rVV10 run on Al8Ca3Ba (R3m, no. 160), neutral Al vacancy (site 3 of 4), 48-atom cell, from the pure elements (remark: doubtful: it includes the strain energy of another functional's geometry) finished: defect formation enthalpy ΔHf = 1.17 eV
PBEsol run on Al3In3N4As2 (Cm, no. 8), neutral N vacancy (next to 3 Al), 36-atom cell, from the pure elements finished: defect formation enthalpy ΔHf = 0.40 eV
PET-OMat-S (machine-learned potential) run on La5Ge2Te (Fmmm, no. 69), neutral Te vacancy, 32-atom cell, from the pure elements finished: defect formation enthalpy ΔHf = 3.84 eV
r2SCAN+rVV10 run on Ba2SeTe (P4/mmm, no. 123), neutral Te vacancy, 32-atom cell, from the pure elements finished: defect formation enthalpy ΔHf = 4.53 eV
HSE06 run on PdMnP (P31m, no. 157), neutral P vacancy (3-fold site), 27-atom cell, from the pure elements (remark: doubtful: it includes the strain energy of another functional's geometry) finished: defect formation enthalpy ΔHf = 0.07 eV
WC run on TiHfN2 (P6_3/mmc, no. 194), neutral Hf vacancy, 32-atom cell, from the pure elements (remark: doubtful: it includes the strain energy of another functional's geometry) finished: defect formation enthalpy ΔHf = 4.50 eV
r²SCAN run on Cu3Pd7 (C2/m, no. 12), neutral O at an interstitial site, 30-atom cell, Pd-rich finished: defect formation enthalpy ΔHf = 0.80 eV
r²SCAN run on RbCsTe3 (Cc, no. 9), neutral Te vacancy (site 3 of 3), 30-atom cell, from the pure elements (remark: doubtful: it includes the strain energy of another functional's geometry) finished: defect formation enthalpy ΔHf = 0.61 eV
rev-vdW-DF2 run on Rh5AgSe8 (I-4m2, no. 119), neutral Rh vacancy (4-fold site), 28-atom cell, from the pure elements (remark: doubtful: it includes the strain energy of another functional's geometry) finished: defect formation enthalpy ΔHf = 0.28 eV
r²SCAN run on AlAu4ScMg2 (R-3m, no. 166), neutral Al vacancy, 32-atom cell, from the pure elements finished: defect formation enthalpy ΔHf = 1.28 eV
PBEsol run on ZnLa2Ca (P4/mmm, no. 123), neutral La-on-Ca antisite defect, 32-atom cell, from the pure elements finished: defect formation enthalpy ΔHf = 0.08 eV
PBEsol run on Ag9BS6 (P1, no. 1), neutral Ag vacancy (site 9 of 9), 32-atom cell, from the pure elements finished: defect formation enthalpy ΔHf = 0.27 eV
MACE-MPA-0 (machine-learned potential) run on IrPtBaGe2 (I-4m2, no. 119), neutral Pt-on-Ir antisite defect, 25-atom cell, from the pure elements finished: defect formation enthalpy ΔHf = -0.39 eV
HSE06 run on MoSrF6 (P312, no. 149), neutral F self-interstitial, 24-atom cell, from the pure elements (remark: doubtful: it includes the strain energy of another functional's geometry) finished: defect formation enthalpy ΔHf = -1.99 eV
SCAN+rVV10 run on Al3In5Sb8 (Cm, no. 8), neutral Sb self-interstitial, 48-atom cell, from the pure elements (remark: doubtful: it includes the strain energy of another functional's geometry) finished: defect formation enthalpy ΔHf = 2.40 eV
MACE-MPA-0 (machine-learned potential) run on CrTi2CN2 (Immm, no. 71), neutral Cr-on-Ti antisite defect, 30-atom cell, from the pure elements finished: defect formation enthalpy ΔHf = 2.51 eV